r2SCAN+rVV10 run on RbAl2Br8 (C2/m) finished: interband imaginary permittivity ε″ at 0.5 eV = 1.2, interband imaginary permittivity ε″ at 0.75 eV = 0.58, interband imaginary permittivity ε″ at 1 eV = 0.40, interband imaginary permittivity ε″ at 1.25 eV = 0.34, interband imaginary permittivity ε″ at 1.5 eV = 0.21, interband imaginary permittivity ε″ at 2 eV = 0.03
HSE run on SrBi2Ta2O9 (strontium bismuth tantalum oxide) (Cmc21) finished: calculated bandgap = 3.6 eV; vs observed: band gap = 3.94 eV (photoconductivity)
r²SCAN run on Fe5Ge2 (C2/m) finished: calculated bandgap = 0.0 eV
r2SCAN+rVV10 run on C24H27NO6 (P1) finished: NN H–O separation = 0.97 Å, NN H–N separation = 1.02 Å, NN C–H separation = 1.08 Å, NN C–O separation = 1.21 Å, C–C nearest-neighbor distance = 1.37 Å